Simulation summary

compound & symmetry & case & functional & atomic volume [Å³ per atom] \\
\hline
ordered Sc$_{0.5}$In$_{0.5}$N & C2/m, monoclinic & biaxially strained by +0.8% in the (001) plane & DFT-PBEsol & 12.1 \\
ZrSi$_4$C$_5$ & P3m1, trigonal & - & GFN1-xTB (tight binding) & 12.4 \\
ordered MoS$_{1.5}$Se$_{0.5}$ & P$\bar{3}$m1, trigonal & biaxially strained by +3% in the (0001) plane & DFT (LDA) & 18.5 \\
Ir2Ni6GeSi7 & Pm & -0.5% biaxial strain in the (001) plane & DFT-r2SCAN & 12.7 \\